Computed values

r2SCAN + spin-orbit coupling + Boltzmann transport with a constant mean free path predicts that YRh2Si2 (space group I4/mmm) (r2SCAN structure) (remark: not checked against measurements) has an orbital contribution to the transverse MR ratio (3-axis avg., B·λ = 100 T·nm) of 0.84 %, an orbital contribution to the transverse MR ratio (3-axis avg., B·λ = 1000 T·nm) of 21 %, an orbital magnetoresistance with field parallel to current (average of three axes, B times mean free path = 100 T nm) of 0.40 % and an orbital magnetoresistance with field parallel to current (average of three axes, B times mean free path = 1000 T nm) of 12 %. r2SCAN + Boltzmann transport with a constant mean free path gives fcc palladium monohydride (at the r2SCAN equilibrium geometry) (remark: not checked against measurements; the lattice has imaginary phonons at 295 K in one or more functionals) an orbital contribution to the transverse MR ratio (3-axis avg., B·λ = 100 T·nm) of 0.036 %, an orbital contribution to the transverse MR ratio (3-axis avg., B·λ = 1000 T·nm) of 2.9 %, an orbital magnetoresistance with field parallel to current (average of three axes, B times mean free path = 100 T nm) of 0.091 % and an orbital magnetoresistance with field parallel to current (average of three axes, B times mean free path = 1000 T nm) of 8.1 %. HSE06 + Boltzmann transport with a constant mean free path gives OsLa3 (space group Pnma) (after r2SCAN structural relaxation, unit cell with c < a < b) (remark: not checked against measurements) an orbital contribution to the transverse MR ratio (3-axis avg., B·λ = 100 T·nm) of 7.2 %, an orbital contribution to the transverse MR ratio (3-axis avg., B·λ = 1000 T·nm) of 130 %, an orbital magnetoresistance with field parallel to current (average of three axes, B times mean free path = 100 T nm) of 3.5 % and an orbital magnetoresistance with field parallel to current (average of three axes, B times mean free path = 1000 T nm) of 39 %. PBEsol + Boltzmann transport with a constant mean free path gives δ-Pd2Al3 (space group P-3m1) (r2SCAN structure) (remark: not checked against measurements) an orbital contribution to the transverse MR ratio (3-axis avg., B·λ = 100 T·nm) of 0.92 %, an orbital contribution to the transverse MR ratio (3-axis avg., B·λ = 1000 T·nm) of 28 %, an orbital magnetoresistance with field parallel to current (average of three axes, B times mean free path = 100 T nm) of 0.40 % and an orbital magnetoresistance with field parallel to current (average of three axes, B times mean free path = 1000 T nm) of 7.9 %. HSE06 + Boltzmann transport with a constant mean free path predicts that KGa (space group Pnma) (r2SCAN structure, axes b < c < a) (remark: not checked against measurements; this method found a gap on its coarse mesh, which may be false) has an orbital contribution to the transverse MR ratio (3-axis avg., B·λ = 100 T·nm) of 7.2 %, an orbital contribution to the transverse MR ratio (3-axis avg., B·λ = 1000 T·nm) of 120 %, an orbital magnetoresistance with field parallel to current (average of three axes, B times mean free path = 100 T nm) of 3.8 % and an orbital magnetoresistance with field parallel to current (average of three axes, B times mean free path = 1000 T nm) of 39 %. LAK + Boltzmann transport with a constant mean free path predicts that FeB-type PtY (space group Pnma) (r²SCAN geometry, b < c < a setting) (remark: not checked against measurements) has an orbital contribution to the transverse MR ratio (3-axis avg., B·λ = 100 T·nm) of 1.8 %, an orbital contribution to the transverse MR ratio (3-axis avg., B·λ = 1000 T·nm) of 53 %, an orbital magnetoresistance with field parallel to current (average of three axes, B times mean free path = 100 T nm) of 1.1 % and an orbital magnetoresistance with field parallel to current (average of three axes, B times mean free path = 1000 T nm) of 21 %. r2SCAN + Boltzmann transport with a constant mean free path gives nickel monoboride (space group Cmcm) (structure optimized with r2SCAN, axes chosen so that b > c > a) (remark: not checked against measurements) an orbital contribution to the transverse MR ratio (3-axis avg., B·λ = 100 T·nm) of 0.69 %, an orbital contribution to the transverse MR ratio (3-axis avg., B·λ = 1000 T·nm) of 20 %, an orbital magnetoresistance with field parallel to current (average of three axes, B times mean free path = 100 T nm) of 0.63 % and an orbital magnetoresistance with field parallel to current (average of three axes, B times mean free path = 1000 T nm) of 13 %. r2SCAN + spin-orbit coupling + Boltzmann transport with a constant mean free path predicts that beta-tungsten monoboride (space group Cmcm) (after r2SCAN structural relaxation, unit cell with c < a < b) (remark: not checked against measurements) has an orbital contribution to the transverse MR ratio (3-axis avg., B·λ = 100 T·nm) of 0.72 %, an orbital contribution to the transverse MR ratio (3-axis avg., B·λ = 1000 T·nm) of 24 %, an orbital magnetoresistance with field parallel to current (average of three axes, B times mean free path = 100 T nm) of 0.38 % and an orbital magnetoresistance with field parallel to current (average of three axes, B times mean free path = 1000 T nm) of 14 %.